First-principles data

Within PET-OMAD-S (machine-learned potential), Mg3Zr2TaZn3Sn3 [P-1] (P-1 order with 56% unlike pairs) is found to have an E − E(P1̄ order, 67% unlike pairs) of -1.685 meV per atom.